formula, symmetry, case, theory, remark, result
ordered Ba₀.₅Sr₀.₅O, "R-3m, No. 166", La atom occupying a Sr lattice site, r2SCAN with HSE06 band edges, -, transition level above valence band (+1/0) 3.99 eV; transition level below conduction band (+1/0) 0.01 eV
wolframite-type MgMoO₄, -, "C atom occupying an O lattice site, Wyckoff site 4g, x = 0.28, y = 0.39, z = 0.06", r2SCAN with HSE06 band edges, further charges may be stable, zero phonon line (hole capture at charge +3) 2.09 eV; relaxation energy (hole capture at charge +3) 0.96 eV; mean phonon energy (hole capture at charge +3) 72 meV; lower bound on the Huang Rhys factor (hole capture at charge +3) 13.3; classical barrier to nonradiative capture (hole capture at charge +3) 0.34 eV; emission peak if radiative (hole capture at charge +3) 1.14 eV
Sr₃ZnPdO₆, "R-3c, No. 167", missing Sr atom, r2SCAN with HSE06 band edges, -, zero phonon line (electron capture at charge -1) 2.91 eV; relaxation energy (electron capture at charge -1) 0.71 eV; mean phonon energy (electron capture at charge -1) 54 meV; lower bound on the Huang Rhys factor (electron capture at charge -1) 13.1; classical barrier to nonradiative capture (electron capture at charge -1) 1.71 eV; emission peak if radiative (electron capture at charge -1) 2.20 eV
Ni₀.₇₅Zn₀.₂₅WO₄, "P2/c, No. 13", configurationally random alloy, hybrid DFT (HSE06), -, theoretical band gap 4.10 eV
CdGa4P4S, R3m, "P on S's site, in the growth that favours it most", r2SCAN with HSE06 band edges, -, formation energy with Fermi level at valence band top (charge +1) 1.65 eV; formation energy with Fermi level at valence band top (charge 0) 1.31 eV; formation energy with Fermi level at valence band top (charge -1) 1.37 eV
Ni₅InP, "P4/mmm, No. 123", "(100)-oriented surface, terminated by half a layer of Ni₂In, with Ni₃P beneath", DFT (r2SCAN), -, tensile surface stress averaged over directions 1.5 N/m
TiSn₃O₈, "Immm, No. 71", "(011)-oriented surface, terminated by 2 O, with TiSn beneath, from the bulk band edges", DFT (r2SCAN), -, electron affinity 5.52 eV
monoclinic Ag₂CO₃, -, "(11-1)-oriented surface, Ag-terminated, with 2 O beneath", DFT (r2SCAN), -, surface energy 0.33 J/m2
Cu2ScGaO4, P-3m1, "Sc on Ga's site, in the growth that favours it most", r2SCAN with HSE06 band edges, -, formation energy with Fermi level in mid gap 0.01 eV
MnTaV₂O₈, "Cmmm, No. 65", -, DFT (r2SCAN), -, formation energy -2.64 eV/atom
perovskite BaZrS₃, -, "N atom occupying a S lattice site, crystallographic site 4c, frac. coords. [0.5, 0.25, 0.56]", hybrid DFT (HSE06), -, transition level above valence band (+3/+1) 0.70 eV; transition level below conduction band (+3/+1) 1.11 eV; transition level above valence band (+1/-1) 1.05 eV; transition level below conduction band (+1/-1) 0.76 eV
Ba₂Cu₂O₃, "C2/m, No. 12", "neutral missing Ba atom, barium-rich environment", DFT (r2SCAN), -, unrelaxed formation energy 7.57 eV; change of net moment 2 μB
Au(SeO₃)Cl, "P-1, No. 2", -, r2SCAN+rVV10 with HSE06 band edges, -, p type limit above valence band 1.10 eV; n type limit below conduction band -0.67 eV
orthorhombic perovskite SrZrO₃, "Pnma, No. 62", "Li atom occupying a Sr lattice site, growth conditions most conducive to defect formation", r2SCAN with HSE06 band edges, -, formation energy with Fermi level in mid gap 0.45 eV
BaCaGa₄O₈, "Imm2, No. 44", "(110)-oriented surface, O-terminated, with GaO beneath, from the bulk band edges", DFT (r2SCAN), -, ionization energy 7.30 eV
lapieite (CuNiSbS₃), -, "Ni antisite on the Sb site, growth conditions most conducive to defect formation", r2SCAN with HSE06 band edges, further charges may be stable, formation energy with Fermi level at valence band top (charge +1) 1.71 eV; formation energy with Fermi level at valence band top (charge 0) 0.97 eV; formation energy with Fermi level at valence band top (charge -1) 1.65 eV; formation energy with Fermi level at valence band top (charge -2) 3.76 eV